Simulation summary

beta-Si3N4 [P63/m], B on Si's site next to C on N's site, charge -1, spin 1/2, on the N site with 3 Si at a mean 1.73 Å, about Cs symmetry, nucleus: C with 1 B at 1.64 Å and 2 Si at 1.82 Å, part of the defect and with the most spin by DD-PBE0 on HSE06 geometries → isotropic ¹³C hyperfine coupling a 64.8 MHz, axial ¹³C hyperfine coupling b (A∥ = a + 2b) 66.8 MHz, net spin on the atom (in its Voronoi cell) 0.741 electrons
gaseous SiH2F2 by PBE0-D3(BJ) → dipole moment 1.51 D, HOMO energy -9.91 eV, theoretical HOMO-LUMO gap 9.74 eV, zero-point energy 59.9 kJ/mol, standard entropy at 298 K 263 J/(mol K), harmonic wavenumber of the strongest infrared band 974 cm-1
Ti-substituted GaN in the rocksalt structure (cation-site occupancy: 18.8% Ti, 6.25% compensating vacancies), stress-free, one quasi-random Ga36Ti9N48 cell by HSE06 on r2SCAN+rVV10 geometries (remark: the same calculation in r2SCAN+rVV10 missed its lab check) → energy relative to the wurtzite phase 548.4 meV per formula unit
defect complex of an oxygen vacancy and an added nitrogen atom near the a-HfO$_2$/a-InGa$_3$Zn$_2$O$_8$ heterointerface, 0.1 Å into the amorphous HfO2 from interface 2 by DFT-r2SCAN (remark: one site in one model; the glass itself may hold the carrier; includes a wider rearrangement of the stack; the same calculation in HSE06 missed its lab check) → transition level above valence band of amorphous InGa3Zn2O8 (+1/-1) 1.33 eV
gaseous tantalum pentafluoride (TaF5), F atom (bonded to Ta; F-Ta 1.88 Å; one of 2 alike), isolated molecule by RPBE ΔSCF on r2SCAN+rVV10 geometries (remark: its lab check passed, but lacked some of these elements) → core-level F 1s binding energy (from the vacuum level, calibrated to one measured line) 692.34 eV, core-level F 1s binding-energy shift (relative to F bonded to H in gaseous HF) -1.97 eV
adlayer of acac on Rh(111), 1.57 nm² cell, acac: acetylacetonate by rev-vdW-DF2 (remark: lies above a mixture of thinner and denser layers in rev-vdW-DF2) → work function (3.8 per nm²) 3.00 eV, mean Bader charge per adsorbate (3.8 per nm²) -0.52 e
InGaZnO$_4$ (amorphous), O atom (bonded to 2 Ga and 1 Zn; 3.70 Å from the defect) at an O vacancy holding one H (charge +1; as H on metal; the missing O was bonded to 2 Ga and 2 Zn; nearest metals Zn at 1.7 Å, Ga at 1.7 Å, Ga at 2.3 Å, Zn at 2.6 Å and Zn at 3.6 Å) by HSE06 on r2SCAN geometries (remark: such values missed their lab check; a learned potential made the glass) → quadrupole coupling C_Q of ¹⁷O 4.79 MHz
ordered Sc$_{0.125}$Al$_{0.875}$N [Cm], As$_{\mathrm{Al}}$ center, an ordered alloy, on the 2a site with 4 N neighbours at a mean 1.91 Å by DFT-HSE06 (remark: a charge may not be stable; a further charge may be stable) → lowest stable charge -4 e
the gas-phase dissociative ionization e⁻ + W(CO)5(PH3) → W(CO)5⁺ + PH3 + 2 e⁻ by ωB97M-V//ωB97X-D3(BJ) (remark: not checked against measurements; far from the other functionals) → thermochemical threshold energy at 0 K 9.54 eV
a-In-Ga-Zn-O (In:Ga:Zn = 2:2:1) containing an H_i defect, Fermi level at the conduction band minimum, against ½H2 by DFT-HSE06 (remark: a learned potential made the glass; not checked against measurements) → standard deviation over sites of the formation energy (charge +1) 0.25 eV, standard deviation over sites of the formation energy (charge -1, counting only the hydride at -1) 0.40 eV
weberite-type Ag$_2$Te$_2$O$_7$, r2SCAN structure, axes a < c < b by PBEsol + Boltzmann transport with a constant relaxation time (remark: the same calculation in r2SCAN missed its lab check on Hall coefficients for a constant mean free path; it has a gap, or nearly one, in some functional, so may be no metal; so anisotropic that a polycrystal's value can lie far from the mean) → ordinary weak-field Hall coefficient at 295 K (negative if electron-like) (field along a) -190 ×10⁻¹⁰ m³/C, ordinary weak-field Hall coefficient at 295 K (negative if electron-like) (field along b) -148 ×10⁻¹⁰ m³/C, ordinary weak-field Hall coefficient at 295 K (negative if electron-like) (field along c) -158 ×10⁻¹⁰ m³/C, ordinary weak-field Hall coefficient at 295 K (negative if electron-like) (averaged over directions) -165 ×10⁻¹⁰ m³/C
amorphous Al2O3 with 7.2 OH per nm², reaction O-[C3H9Si]* + AlMe2(OiPr) → O-AlMe(OiPr)* + [C3H9Si]Me (AlMe2(OiPr) = isopropoxodimethylaluminium) at a full inhibitor layer of (dimethylamino)trimethylsilane (bound by SiMe3(NMe2) + H* → SiC3H9* + C2H7N; 2.7 per nm²), 1.11 nm² cell by HSE06-D3(BJ)//r2SCAN+rVV10 (remark: not checked against measurements; one patch of a glass that a learned potential made; the slab has a lower form) → transition-state energy (relative to the separated reactants) 0.16 eV, activation barrier (from the adsorbed state) 1.46 eV, reaction energy (from the separated reactants to the adsorbed products) -0.80 eV, reaction energy (from the separated reactants to the separated products) -0.47 eV
added fluorine atom in amorphous Ti$_{35}$Al$_{15}$N$_{50}$, in one cell, at the most stable site, with nearby atoms Al 1.84, Ti 2.15, Ti 2.35, Ti 2.47 Å away by DFT-r2SCAN (remark: a learned potential made the glass) → vibrational frequency of F in the fixed host (lowest of three modes) 217 cm⁻¹, vibrational frequency of F in the fixed host (middle of three modes) 352 cm⁻¹, vibrational frequency of F in the fixed host (highest of three modes) 425 cm⁻¹
amorphous phase of Ga$_2$O$_3$, one He atom, at one cell's bottleneck, in a ring of 5 Ga and 5 O atoms, centred 1.43 Å from the nearest atom of the undisturbed glass, closest contact He to O 2.12 Å by r2SCAN on r2SCAN+rVV10 geometries (remark: not checked against measurements; a learned potential made the glass; bonds of the glass change) → barrier to permeation (highest point of the easiest path through the glass, relative to the free gas) 1.61 eV, barrier to diffusion (highest point of the easiest path through the glass, relative to the lowest site) 1.55 eV
the gas-phase dissociation AgCl(PMe3) → Ag(PMe3) + Cl by r2SCAN-D4//ωB97X-D3(BJ) (remark: not checked against measurements) → bond dissociation energy at 0 K 4.58 eV
amorphous SiO$_2$ bearing 4.1 silicon-bound CH$_3$ groups per square nanometer, surface Si atom (bonded to 4 O; 2.2 Å below the adsorbate-free surface's top heavy atom) beside reacted acetylacetone (enol) (turned into C6H11O2 (with CH3 from the slab, on Si)), coverage 0.69 per nm² by r2SCAN+rVV10 (remark: one small patch, and a learned potential made the glass; other products may be lower) → shortest bond length Si-O 1.60 Å, longest bond length Si-O 1.64 Å
bare (110) face of tungsten, bis(cyclopentadienyl)dimethylhafnium adsorbed on a full inhibitor layer of trimethoxy(propyl)silane (bound by Si(nPr)(OMe)3 → SiC5H13O2* + CH2O* + ½ H2; 2.0 per nm²), less one molecule per cell,, 1.48 nm² cell by r2SCAN+rVV10 (remark: not checked against measurements; the reference layer relaxed to a lower form) → molecular adsorption energy (negative if bound) -1.86 eV
anatase TiO$_2$ co-doped with 1 Er substituting for Ti and 1 interstitial H per 8 formula units, lowest arrangement found, stress-free by DFT-PBEsol (remark: the same calculation in r2SCAN+rVV10 missed its lab check; these methods wrongly put other TiO2 phases below rutile) → energy relative to the rutile phase -42.2 meV per formula unit
InNi$_2$La [Pmma], r2SCAN structure, axes b < a < c by DFT-HSE06 → mean Fermi velocity 5.91 ×10⁵ m/s
HfO$_2$ (polar orthorhombic Pca2₁) doped with Sc on 6.25% of the cation sublattice and charge-balanced by vacancies on 1.56% of O sites, (111) film at +1% biaxial strain, one quasi-random Hf30Sc2O63 cell, single domain, axis 1 the long one and 3 along the polarization as counted from fluorite by DFT-r2SCAN (remark: not checked against measurements) → piezoelectric constant e33 -1.09 C/m², piezoelectric constant e31 -2.07 C/m², piezoelectric constant e32 -1.44 C/m², piezoelectric constant e15 -0.34 C/m², piezoelectric constant e24 0.60 C/m²
antipolar orthorhombic (Pbca) Hf0.5Zr0.5O2 with Ca on 3.12% of the cation sites and compensating vacancies on 1.56% of the O sites, clamped to the polar phase's (001) plane at -1% biaxial strain, in its own lowest orientation, one quasi-random Zr16Hf15CaO63 cell by DFT-PBEsol (remark: not checked against measurements) → energy relative to the polar Pca21 film -16.4 meV per formula unit
complexation equilibrium [Co(C$_2$O$_4$)(H$_2$O)$_4$](aq) + C$_2$O$_4$²⁻(aq) ⇌ [Co(C$_2$O$_4$)$_2$(H$_2$O)$_2$]²⁻(aq) + 2 H$_2$O, ligand, in any protonation state: oxalate by PBE0-D3(BJ)/SMD//B3LYP-D4 with 12 explicit outer waters (remark: the same calculation in ωB97M-V/SMD missed its lab check; the method's mean absolute error on like measurements is 2.2 log units) → log10 of the binding constant at 25 °C 2.1
gas-phase reaction YCl3 → YCl2 + Cl by ωB97M-V//PBE0-D3(BJ) (remark: not checked against measurements) → bond dissociation enthalpy at 298 K 520.6 kJ/mol, Gibbs energy of reaction at 298 K and 1 bar 481 kJ/mol, Gibbs energy of reaction at 500 K and 1 bar 452 kJ/mol, Gibbs energy of reaction at 700 K and 1 bar 423 kJ/mol
AlN in the layered hexagonal phase constrained flat, with anion-site O at 6.25% and compensating cation vacancies at 2.08% of cation sites, stress-free, Al47N45O3 cell by DFT (LDA) (remark: not checked against measurements) → lattice constant a 3.276 Å, lattice constant c 4.090 Å